Crystal  Space group  Case  Theory  Remark  Result
Mo3Fe3Ga2C2  P-4m2, no. 115  -  RPBE  doubtful: it includes the strain energy of another functional's geometry  formation energy 0.04 eV per atom
Bi2RuFeO6  R3  +1% biaxial strain in the (0001) plane  DFT-PBEsol  -  atomic volume 12.1 Å³/atom
vanadium(IV) oxide (VO2)  P42/mnm, no. 136  at the lattice parameters of NbO2  DFT-PBEsol  -  mean nearest-neighbor separation 1.932 Å; V-site bond length averaged over the 6 nearest neighbours 2.019 Å
InGa3Se3S  P3m1  +2.4% biaxial strain in the (0001) plane  PBE+D3(BJ)  -  me* 0.08 mₑ
Zr2TaNbS4Se4  -  atomically thin sheet, +1.5% equibiaxial in-plane strain  DFT-r2SCAN  doubtful  density of states N(E) averaged over approximately EF ± 0.2 eV 0.521 states/eV per atom
YNb  Pm-3m, no. 221  -  PET-OMAD-S (machine-learned potential)  -  formation energy 0.56 eV per atom
rock-salt caesium chloride  -  -  rSCAN  -  me* 0.42 mₑ
hcp Cu  P63/mmc  +3% uniaxial strain along [11-20]  DFT-r2SCAN  -  frequency of the lowest Γ-point optical mode (negative values denote imaginary frequencies) 102.1 cm^-1
germanium (Ge)  -  atomically thin sheet  DFT-PBEsol  -  mean nearest-neighbor separation 2.340 Å; thickness between the outermost atoms 0.000 Å; a 4.053 Å; Ge-site bond length averaged over the 3 nearest neighbours 2.340 Å
InGa3Al2N6  P-4m2, no. 115  under biaxial strain of +1.5% in the (001) plane  HSE06@PBE  -  calculated band gap 2.46 eV
ordered TlCl0.5Br0.5  P4/mmm, no. 123  -  DFT (LDA)  -  θD from the mean sound velocity 144.2 K
FeSi-type osmium monosilicide  -  -  optB88-vdW  -  frequency of the lowest Γ-point optical mode (negative values denote imaginary frequencies) 125.6 cm^-1